Q: What does r2SCAN+rVV10 give for Au (110) grown on SiGe (110) (remark: this method failed a lab check: work of separation)?
A: The ideal work of separation (W_sep) is 2.22 J/m².

Task: estimate the r2SCAN+rVV10 result for R-3m PtCoO2(01-12) on I4/mmm HfH2(101).
Answer: ideal work of separation (W_sep) 2.85 J/m², shortest nearest-neighbor distance across the interface 1.70 angstrom and contact potential difference Φ(PtCoO2) − Φ(HfH2) 1.37 eV

Task: estimate the r2SCAN+rVV10 result for YOF (0001) grown on Ca2Si (100).
Answer: ideal work of separation (W_sep) 0.45 J/m², shortest nearest-neighbor distance across the interface 2.28 angstrom and interface dipole Δ -0.77 eV

Q: What does r2SCAN+rVV10 give for In (110) grown on YB12 (100)?
A: The ideal work of separation (W_sep) is 2.15 J/m², the shortest nearest-neighbor distance across the interface is 2.37 angstrom and the contact potential difference Φ(In) − Φ(YB12) is -1.02 eV.

Task: estimate the r2SCAN+rVV10 result for Al (100) grown on monoclinic Ga2O3 (100) (remark: this method failed a lab check: work of separation).
Answer: ideal work of separation (W_sep) 0.64 J/m²

Task: estimate the r2SCAN+rVV10 result for TaTe2 (20-1) grown on LaRh (001).
Answer: ideal work of separation (W_sep) 1.51 J/m², shortest nearest-neighbor distance across the interface 2.61 angstrom and contact potential difference Φ(TaTe2) − Φ(LaRh) 1.79 eV

Task: estimate the r2SCAN+rVV10 result for Pm-3m VTc(100) on Fd-3m Ge(100) (remark: this method failed a lab check: work of separation).
Answer: ideal work of separation (W_sep) 3.96 J/m²

Q: What does r2SCAN+rVV10 give for Pt2Si3 (0001) grown on RbSmS2 (10-14) (remark: this method failed a lab check: work of separation)?
A: The ideal work of separation (W_sep) is 0.92 J/m².

Q: What does r2SCAN+rVV10 give for Fm-3m BaF2(111) on P4/nmm WO3(001)?
A: The ideal work of separation (W_sep) is 0.19 J/m², the shortest nearest-neighbor distance across the interface is 2.75 angstrom and the interface dipole Δ is 0.08 eV.

Task: estimate the r2SCAN+rVV10 result for F-43m GaP(110) on P-4m2 Si3Ge(112) [diamond structure (110)].
Answer: ideal work of adhesion 2.68 J/m², distance between the closest film and substrate atoms 2.28 angstrom and interface dipole Δ -0.11 eV

Q: What does r2SCAN+rVV10 give for TiO2 (101) [I41/amd] grown on cubic LaAlO3 (110)?
A: The ideal work of separation (W_sep) is 1.64 J/m², the shortest nearest-neighbor distance across the interface is 1.88 angstrom and the interface dipole Δ is 1.00 eV.

Task: estimate the r2SCAN+rVV10 result for ScAlN2 (110) [wurtzite (10-10)] grown on RbLaO2 (0001).
Answer: ideal work of separation (W_sep) 0.36 J/m², shortest nearest-neighbor distance across the interface 2.91 angstrom and interface dipole Δ 0.51 eV

Task: estimate the r2SCAN+rVV10 result for a W (110)/molybdenum disilicide-structured WSi2 (101) stack.
Answer: separation work 4.57 J/m², metal–substrate work of adhesion Wa (not exceeding 2σ_metal) 4.57 J/m², Young's contact angle 80 degrees and interfacial distance 1.86 angstrom

Task: estimate the r2SCAN+rVV10 result for TiSi2 (111) [Fddd] grown on SnO2 (110) (remark: this method failed a lab check: work of separation).
Answer: ideal work of separation (W_sep) 1.54 J/m²

Task: estimate the r2SCAN+rVV10 result for monoclinic Ga2O3 (100) grown on CaGa4O7 (100).
Answer: ideal work of separation (W_sep) 1.42 J/m², shortest nearest-neighbor distance across the interface 1.92 angstrom and interface dipole Δ -0.85 eV

Task: estimate the r2SCAN+rVV10 result for Y2O3 (110) grown on GaP (110).
Answer: ideal work of separation (W_sep) 1.58 J/m², shortest nearest-neighbor distance across the interface 1.90 angstrom and interface dipole Δ -2.69 eV

Q: What does r2SCAN+rVV10 give for a CuPd (110)/Ga2O3 (100) (β-gallia type) stack (remark: this method failed a lab check: a work of adhesion's change between two substrates)?
A: The separation work is 0.96 J/m², the metal–substrate work of adhesion Wa (not exceeding 2σ_metal) is 0.96 J/m² and the Young's contact angle is 121 degrees.

Q: What does r2SCAN+rVV10 give for an In (101)/K2NiF4-structured Sr2TiO4 (001) stack (remark: this method failed a lab check: a work of adhesion's change between two substrates)?
A: The separation work is 0.74 J/m², the metal–substrate work of adhesion Wa (not exceeding 2σ_metal) is 0.74 J/m² and the Young's contact angle is 65 degrees.

Task: estimate the r2SCAN+rVV10 result for TiSi (110) grown on TiCoSb (110) (remark: this method failed a lab check: work of separation).
Answer: ideal work of separation (W_sep) 2.65 J/m²

Q: What does r2SCAN+rVV10 give for Cu(001) on Mg-ended MgB2(0001) (aluminium diboride structure)?
A: The separation work is 2.90 J/m², the metal–substrate work of adhesion Wa (not exceeding 2σ_metal) is 2.90 J/m², the Young's contact angle is 64 degrees and the interfacial distance is 2.14 angstrom.

Q: What does r2SCAN+rVV10 give for HfSi2 (010) grown on PtAl (100)?
A: The ideal work of separation (W_sep) is 2.83 J/m², the shortest nearest-neighbor distance across the interface is 2.45 angstrom and the contact potential difference Φ(HfSi2) − Φ(PtAl) is -0.28 eV.

Task: estimate the r2SCAN+rVV10 result for a Cr (110)/rock salt-structured NbC (001) stack.
Answer: separation work 3.22 J/m², metal–substrate work of adhesion Wa (not exceeding 2σ_metal) 3.22 J/m², Young's contact angle 88 degrees and interfacial distance 1.57 angstrom

Task: estimate the r2SCAN+rVV10 result for MgB7 (001) grown on CaNb2O4 (010).
Answer: ideal work of separation (W_sep) 1.70 J/m², shortest nearest-neighbor distance across the interface 1.97 angstrom and interface dipole Δ 1.94 eV

Q: What does r2SCAN+rVV10 give for hexagonal CdS (11-20) grown on Ag2GeS3 (100)?
A: The ideal work of separation (W_sep) is 0.77 J/m², the shortest nearest-neighbor distance across the interface is 2.50 angstrom and the interface dipole Δ is 0.33 eV.

Task: estimate the r2SCAN+rVV10 result for an Au (001)/wurtzite-structured ZnO (10−10) stack (remark: this method failed a lab check: a work of adhesion's change between two substrates).
Answer: separation work 1.26 J/m², metal–substrate work of adhesion Wa (not exceeding 2σ_metal) 1.26 J/m² and Young's contact angle 96 degrees

Q: What does r2SCAN+rVV10 give for Ta2C (01-11) grown on Pd2Si (11-21)?
A: The ideal work of separation (W_sep) is 3.53 J/m², the shortest nearest-neighbor distance across the interface is 1.98 angstrom and the contact potential difference Φ(Ta2C) − Φ(Pd2Si) is -0.50 eV.

Task: estimate the r2SCAN+rVV10 result for an Au (001)/scheelite-structured LiYF4 (112) stack (remark: this method failed a lab check: a work of adhesion's change between two substrates).
Answer: separation work 0.42 J/m², metal–substrate work of adhesion Wa (not exceeding 2σ_metal) 0.42 J/m² and Young's contact angle 134 degrees

Task: estimate the r2SCAN+rVV10 result for HfSi (210) grown on Sr2Sn (100) (remark: this method failed a lab check: work of separation).
Answer: ideal work of separation (W_sep) 1.17 J/m²

Task: estimate the r2SCAN+rVV10 result for LuRh2 (100) grown on ZnGeN2 (010) (remark: this method failed a lab check: work of separation).
Answer: ideal work of separation (W_sep) 3.11 J/m²

Q: What does r2SCAN+rVV10 give for hexagonal CdS (10-10) grown on Mg2SiO4 (100)?
A: The ideal work of separation (W_sep) is 0.72 J/m², the shortest nearest-neighbor distance across the interface is 2.20 angstrom and the interface dipole Δ is 1.34 eV.

Q: What does r2SCAN+rVV10 give for Cu2ZnSiS4 (010) grown on Cd2GeAs4 (100)?
A: The ideal work of separation (W_sep) is 0.61 J/m², the shortest nearest-neighbor distance across the interface is 2.37 angstrom and the interface dipole Δ is 0.07 eV.

Q: What does r2SCAN+rVV10 give for Fm-3m MnO(100) on Fm-3m RbF(100)?
A: The ideal work of separation (W_sep) is 0.39 J/m², the shortest nearest-neighbor distance across the interface is 2.09 angstrom and the interface dipole Δ is 1.20 eV.